We ran r2SCAN+rVV10 on amorphous Si61La39 oxynitride with 17% N (remark: a learned potential made the glass; this method failed its lab check; its conductivities tend to be low) and found that its thermal conductivity at 600 K from Allen-Feldman theory is 0.792 W/m-K.

When amorphous Sn61Ge25In14 oxide is calculated with r2SCAN+rVV10 (remark: a learned potential made the glass; this method failed its lab check; its conductivities tend to be low), the thermal conductivity at 100 K from Allen-Feldman theory is 0.431 W/m-K, the thermal conductivity at 150 K from Allen-Feldman theory is 0.575 W/m-K, the thermal conductivity at 200 K from Allen-Feldman theory is 0.674 W/m-K, the thermal conductivity at 250 K from Allen-Feldman theory is 0.743 W/m-K, the thermal conductivity at 400 K from Allen-Feldman theory is 0.852 W/m-K and the thermal conductivity at 500 K from Allen-Feldman theory is 0.885 W/m-K.

When a-SbTeSe (atomic ratio Sb:Te:Se = 5:47:48) is calculated with r2SCAN+rVV10 (remark: a learned potential made the glass; this method failed its lab check; its conductivities tend to be low), the thermal conductivity at 100 K from Allen-Feldman theory is 0.137 W/m-K, the thermal conductivity at 150 K from Allen-Feldman theory is 0.142 W/m-K, the thermal conductivity at 200 K from Allen-Feldman theory is 0.144 W/m-K, the thermal conductivity at 250 K from Allen-Feldman theory is 0.145 W/m-K, the thermal conductivity at 400 K from Allen-Feldman theory is 0.146 W/m-K and the thermal conductivity at 500 K from Allen-Feldman theory is 0.146 W/m-K.

We ran r2SCAN+rVV10 on amorphous Hf50Ta50 oxide (remark: a learned potential made the glass; this method failed its lab check; its conductivities tend to be low) and found that its thermal conductivity at 100 K from Allen-Feldman theory is 0.384 W/m-K, its thermal conductivity at 150 K from Allen-Feldman theory is 0.526 W/m-K, its thermal conductivity at 200 K from Allen-Feldman theory is 0.636 W/m-K, its thermal conductivity at 250 K from Allen-Feldman theory is 0.718 W/m-K, its thermal conductivity at 400 K from Allen-Feldman theory is 0.858 W/m-K and its thermal conductivity at 500 K from Allen-Feldman theory is 0.903 W/m-K.

When a-Ti13.8Y12.4Zr9.2O64.6 is calculated with r2SCAN+rVV10 (remark: a learned potential made the glass; this method failed its lab check; its conductivities tend to be low), the thermal conductivity at 600 K from Allen-Feldman theory is 1.17 W/m-K.

We ran r2SCAN+rVV10 on a-Ta26.1Si2.9O71 (remark: a learned potential made the glass; this method failed its lab check; its conductivities tend to be low) and found that its thermal conductivity at 600 K from Allen-Feldman theory is 0.784 W/m-K.

When a-Hf12.8Ta7.4Te11.9O67.9 is calculated with r2SCAN+rVV10 (remark: a learned potential made the glass; this method failed its lab check; its conductivities tend to be low), the thermal conductivity at 100 K from Allen-Feldman theory is 0.320 W/m-K, the thermal conductivity at 150 K from Allen-Feldman theory is 0.427 W/m-K, the thermal conductivity at 200 K from Allen-Feldman theory is 0.507 W/m-K, the thermal conductivity at 250 K from Allen-Feldman theory is 0.566 W/m-K, the thermal conductivity at 400 K from Allen-Feldman theory is 0.666 W/m-K and the thermal conductivity at 500 K from Allen-Feldman theory is 0.699 W/m-K.

We ran r2SCAN+rVV10 on a-Ta22.2Ti4.1Hf3.3O70.4 (remark: a learned potential made the glass; this method failed its lab check; its conductivities tend to be low) and found that its thermal conductivity at 100 K from Allen-Feldman theory is 0.370 W/m-K, its thermal conductivity at 150 K from Allen-Feldman theory is 0.503 W/m-K, its thermal conductivity at 200 K from Allen-Feldman theory is 0.602 W/m-K, its thermal conductivity at 250 K from Allen-Feldman theory is 0.676 W/m-K, its thermal conductivity at 400 K from Allen-Feldman theory is 0.802 W/m-K and its thermal conductivity at 500 K from Allen-Feldman theory is 0.844 W/m-K.

We ran r2SCAN+rVV10 on melt-quenched amorphous 95HfO2·5GeO2 (remark: a learned potential made the glass; this method failed its lab check; its conductivities tend to be low) and found that its thermal conductivity at 100 K from Allen-Feldman theory is 0.407 W/m-K, its thermal conductivity at 150 K from Allen-Feldman theory is 0.561 W/m-K, its thermal conductivity at 200 K from Allen-Feldman theory is 0.680 W/m-K, its thermal conductivity at 250 K from Allen-Feldman theory is 0.768 W/m-K, its thermal conductivity at 400 K from Allen-Feldman theory is 0.911 W/m-K and its thermal conductivity at 500 K from Allen-Feldman theory is 0.956 W/m-K.

We ran r2SCAN+rVV10 on a-SiB7.5N4 (mass density 2.116 g cm⁻³) (remark: a learned potential made the glass; this method failed its lab check; its conductivities tend to be low) and found that its thermal conductivity at 600 K from Allen-Feldman theory is 1.72 W/m-K.

We ran r2SCAN+rVV10 on a-Hf36.5Si1.9O30.8N30.8 (remark: a learned potential made the glass; this method failed its lab check; its conductivities tend to be low) and found that its thermal conductivity at 600 K from Allen-Feldman theory is 0.993 W/m-K.

We ran r2SCAN+rVV10 on a-GaSbTe (atomic ratio Ga:Sb:Te = 8:48:44) (remark: a learned potential made the glass; this method failed its lab check; its conductivities tend to be low) and found that its thermal conductivity at 100 K from Allen-Feldman theory is 0.142 W/m-K, its thermal conductivity at 150 K from Allen-Feldman theory is 0.148 W/m-K, its thermal conductivity at 200 K from Allen-Feldman theory is 0.150 W/m-K, its thermal conductivity at 250 K from Allen-Feldman theory is 0.151 W/m-K, its thermal conductivity at 400 K from Allen-Feldman theory is 0.152 W/m-K and its thermal conductivity at 500 K from Allen-Feldman theory is 0.152 W/m-K.